crystal & symmetry & system & theory & remark & result \\
\hline
intermetallic Os$_{4}$FeGa$_{5}$ & P4/mmm, tetragonal & - & DFT-PBEsol & - & density of states within about 0.2 eV of the Fermi level 0.839 states/eV per atom; spin polarisation near the Fermi level -15.90 %; largest spin moment on one atom 1.034 μB \\
KHF$_{2}$ & P6$_{3}$/mmc, hexagonal & - & DFT-PBEsol & doubtful & hole mass (harmonic mean over directions) 5.204 m_e \\
intermetallic MnCoBi$_{3}$ & Cmmm, orthorhombic & - & PET-OMat-S (machine-learned potential) & - & volume 24 Å³/atom \\
intermetallic MnFeAu$_{4}$Pd$_{3}$ & P-1, triclinic & P-1 atomic arrangement with 100% mixed pairs & PET-OMat-S (machine-learned potential) & - & shear modulus (Hill average) 39.72 GPa; Young's modulus (Hill average) 108.7 GPa; highest zone-centre vibration of the computed cell 187.1 cm⁻¹; energy relative to the Cm order -0.251 meV/atom; Poisson's ratio (Hill average) 0.368; longitudinal speed of sound in a polycrystal 3.686 km/s \\
magnesium cadmium zinc oxide (MgCdZn$_{2}$O$_{4}$) & R3m, rhombohedral & +3% isotropic strain within the (11-20) plane & SCAN & - & hole mass (harmonic mean over directions) 0.652 m_e \\
barium zinc nitride (Ba$_{2}$ZnN$_{2}$) & I4/mmm, tetragonal & - & WC & - & computed band gap 0.4 eV \\
Mo2Ni & I4/mcm & - & PET-OMat-S (machine-learned potential) & - & lowest optical phonon at the zone centre (negative if imaginary) 136.4 cm⁻¹ \\
Ga3PAs2 & I-4m2 & - & DFT-r2SCAN & - & lattice constant a 3.956 Å; lattice constant c 16.77 Å; density 4.934 g/cm³; mean distance to the nearest neighbour 2.413 Å \\